Calculated properties

C (space group Fd-3m), substitutional Pt atom, charge +1, spin 1/2, about C3v symmetry, nucleus: C with 4 C at 1.50 to 1.56 Å and 1 Pt at 2.52 Å, 1.5 Å from the atom with the most spin, mean of 3 alike
functional: PBEsol on HSE06 geometries
isotropic ¹³C hyperfine coupling a: -11.9 MHz
axial ¹³C hyperfine coupling b (A∥ = a + 2b): 1.01 MHz
net spin on the atom (in its Voronoi cell): 0.007 electrons

rutile SnO2 (space group P4_2/mnm), Si-for-Sn substitution, N↑ − N↓ equivalent to 1 μB at q = +1 and 0 μB at q = 0
functional: DD-r2SCAN
remark: such values missed their lab check
relaxation energy (charge +1, from the geometry of charge 0): 1.15 eV
Huang Rhys factor (charge +1, from the geometry of charge 0): 35
effective phonon energy (charge +1, along the +1/0 configuration coordinate): 27 meV
relaxation energy (charge 0, from the geometry of charge +1): 1.43 eV
Huang Rhys factor (charge 0, from the geometry of charge +1): 42
effective phonon energy (charge 0, along the +1/0 configuration coordinate): 30 meV

rock-salt MgO, complex formed by a Ga-for-Mg substitution and a Sc-for-Mg substitution, charge -1, spin 1/2, about C2v symmetry, nucleus: O with 5 Mg at 1.96 to 2.15 Å, 3.64 Å from the atom with the most spin, mean of 2 alike
functional: DD-PBE0 on HSE06 geometries
isotropic ¹⁷O hyperfine coupling a: -18.9 MHz
axial ¹⁷O hyperfine coupling b (A∥ = a + 2b): -2.61 MHz
quadrupole coupling eQVzz/h of ¹⁷O: 1.23 MHz
net spin on the atom (in its Voronoi cell): 0.016 electrons

the gas-phase abstraction Sc(Me-amd)3 + H → Sc(CH3NC(CH3)NCH2)(Me-amd)2 + H2, Me-amd: N,N'-dimethylacetamidinate
functional: PBE0-D3(BJ)//ωB97X-D3(BJ)
remark: the same calculation in ωB97M-V missed its lab check on transition metals' reaction enthalpies
reaction enthalpy at 298 K: -74.7 kJ/mol

amorphous In-Ga-Zn oxide (In:Ga:Zn = 5:1:6), O atom (bonded to 5 In; to 3 In without the defect; 2.55 Å from the defect) at an O vacancy with one H 2.4 Å away (charge -1; as H on metal; the missing O was bonded to 1 In and 2 Zn; the metals nearest to the vacant site are Zn at 1.5 Å, Zn at 1.6 Å, In at 2.4 Å, Zn at 2.8 Å and Zn at 2.9 Å)
functional: HSE06 on r2SCAN geometries
remark: such values missed their lab check; a learned potential made the glass; it may ionize in a larger cell; metals trap two of the electrons, and in HSE06 such forms are almost never as stable as charge +1
quadrupole coupling C_Q of ¹⁷O: 1.57 MHz

otherwise clean Ge(001)-2×1, reaction Br* + H* → HBr(g) (recombinative desorption) at facing atoms of two dimer rows (Ge-Br and Sn-H), 2.56 nm² cell
functional: rev-vdW-DF2//r2SCAN+rVV10
remark: r2SCAN+rVV10 missed its lab check on barriers
activation barrier: 0.76 eV
reverse barrier (from the adsorbed products): 0.01 eV
overall barrier (largest rise from any state to a later one, desorption included): 1.15 eV

CH3O adsorbed on the Rh(111) surface with 1.9 preadsorbed EtCp ligands per nm², slab area 1.57 × 10⁻¹⁴ cm² per cell
functional: rev-vdW-DF2
remark: this method missed its lab check on clean surfaces; the clean surface's cell may differ in width
change in adsorption energy from the clean surface (positive if weaker): 0.17 eV

hydroxylated (0001) slab of wurtzite ZnO (bridging OH: 5.6 nm⁻²), N atom (in C8H24N4Ta; bonded to 2 C and Ta; N-C 1.45 Å, N-Ta 2.03 Å) of the adsorbed product of the step O-H* + Ta(NMe2)5 → O-Ta(NMe2)4* + HNMe2, adsorbate coverage of 0.92 per nm²
functional: r2SCAN+rVV10
remark: the slab has an unscreened polarization field; the product may have lower forms
height above the adsorbate-free surface's top heavy atom: 3.2 Å